Computed values

crystal  space group  case  functional  result
Nb3Ru5B2  P4/mbm, tetragonal  neutral niobium monovacancy (8-fold site), 40 atoms per supercell  r²SCAN  density of states within about 0.4 eV of the Fermi energy 0.422 states/eV per atom
CaMnRuGe2  I-4m2, tetragonal  -  r2SCAN+rVV10  density of states within about 0.4 eV of the Fermi energy 0.435 states/eV per atom; spin polarization around the Fermi energy -13.71 %; highest spin moment of any atom 3.456 Bohr magnetons
PbTiAlSnO6  Pm, monoclinic  -  PBEsol  density of states within about 0.4 eV of the Fermi energy 0.210 states/eV per atom; Γ-point frequency of the computational cell's topmost phonon branch 784.2 cm-1
SrAu3Sn3  Pmmn  -  HSE06  density of states within about 0.4 eV of the Fermi energy 0.272 states/eV per atom
Fe7Al2  P-3m1, trigonal  -  HISS  density of states within about 0.4 eV of the Fermi energy 0.251 states/eV per atom; spin polarization around the Fermi energy -5.05 %; highest spin moment of any atom 2.958 Bohr magnetons
FePt6Cu  P4/mmm  -  r²SCAN  density of states within about 0.4 eV of the Fermi energy 0.757 states/eV per atom; spin polarization around the Fermi energy -6.08 %; highest spin moment of any atom 3.490 Bohr magnetons
Hf6CN2  P-31m, trigonal  neutral nitrogen monovacancy, 27 atoms per supercell  PBEsol  density of states within about 0.4 eV of the Fermi energy 0.732 states/eV per atom
TaV2C2  R-3m  Zr substituting for V, 1 in 14  r²SCAN  density of states within about 0.4 eV of the Fermi energy 0.485 states/eV per atom
PdPtCu2O4  P2/m, monoclinic  -  r²SCAN  density of states within about 0.4 eV of the Fermi energy 0.755 states/eV per atom; PtCuO2–PdCuO2 mixing energy (R-3m endmembers as reference) -2.744 meV atom⁻¹
Ca2ScPt4Al3  P-4m2, tetragonal  neutral aluminum monovacancy (8-fold site), 30 atoms per supercell  r²SCAN  density of states within about 0.4 eV of the Fermi energy 0.481 states/eV per atom
BaCaNi4Ge2  P-6m2, hexagonal  substitutional platinum impurity at the nickel site (6-fold site), 1 of 16 replaced  r²SCAN  density of states within about 0.4 eV of the Fermi energy 0.583 states/eV per atom
HfZrGa2  C2, monoclinic  neutral gallium monovacancy (next to 2 Ga, 5 Hf and 2 Zr), 32 atoms per supercell  PBEsol  density of states within about 0.4 eV of the Fermi energy 0.672 states/eV per atom
Fe7InN2  Fm-3m, cubic  substitutional oxygen impurity at the nitrogen site, 1 of 8 replaced  r²SCAN  density of states within about 0.4 eV of the Fermi energy 0.693 states/eV per atom; spin polarization around the Fermi energy -73.72 %; net μ_spin per cell 69.06 Bohr magnetons; highest spin moment of any atom 3.163 Bohr magnetons
Y3Cu2In3  P31m, trigonal  neutral indium monovacancy, 24 atoms per supercell  r2SCAN+SOC  density of states within about 0.4 eV of the Fermi energy 0.626 states/eV per atom
Sn5SiGe8  Cm, monoclinic  -  PBEsol  density of states within about 0.4 eV of the Fermi energy 0.074 states/eV per atom; Sn3Ge4–Si3Ge4 mixing energy (C2/m endmembers as reference) 13.12 meV atom⁻¹
La8Ge5Sn  I-4, tetragonal  -  SOGGA  density of states within about 0.4 eV of the Fermi energy 0.611 states/eV per atom